a regular Si-Ge bond near the interface of SiO2 on Ge(001) (0.2 Å into the amorphous SiO2 from interface 2, total charge 0, reaction: Si-Ge + HF → Si-F + H-Ge) was studied in HSE (remark: one path at one site in one model; an end point may not be fully relaxed; more than one step, with one saddle converged; not checked against measurements), where its energy at the top of the minimum-energy path relative to the unreacted neutral site and isolated HF equals 1.45 eV.
normal Al-O bond near the interface of a-Al2O3 on a-SiO2 (0.6 Å into the amorphous Al2O3 from interface 1, total charge 0, reaction: among the atoms of Al-O + HF, a step that breaks Al-O, Al-O, Al-F and O-H and forms Al-F, Al-F, O-H and O-H) was studied in r2SCAN+rVV10 (remark: one path at one site in one model; a more direct path may be much lower; not checked against measurements), where its energy at the top of the minimum-energy path relative to the unreacted neutral site and isolated HF equals 1.22 eV.